First-principles data

Formula; System; Method; Remark; Initial-state ΔBE(O 1s) vs. the O mean in the defect-free film [eV]; Initial-state ΔBE(O 1s) vs. the same atom without the defect [eV]
InGaZnO₄ quenched into the amorphous state at 270 K ps⁻¹; "O atom (bonded to 2 In and 1 Ga; 3.61 Å from the defect) at interstitial H (charge -1; as H on metal; nearest metals Zn at 1.7 Å, In at 1.8 Å, Zn at 2.9 Å, Ga at 3.2 Å and In at 3.4 Å)"; r²SCAN; "not checked against measurements; a learned potential made the glass; usually not the lowest form at this charge; includes a lasting rearrangement of the glass; without the cell's charged background, about 0.2 eV higher per unit of positive charge; with the core hole its sign may differ"; 0.17; 0.03
amorphous Ga2O3; "O atom (bonded to 3 Ga; 3.78 Å from the defect) at an O vacancy holding one H (charge +1; as H on metal; the missing O was bonded to 3 Ga; nearest metals Ga at 1.8 Å, Ga at 2.0 Å, Ga at 2.9 Å, Ga at 3.0 Å and Ga at 3.4 Å)"; r²SCAN; "not checked against measurements; a learned potential made the glass; without the cell's charged background, about 0.2 eV higher per unit of positive charge; with the core hole its sign may differ"; -0.01; 0.11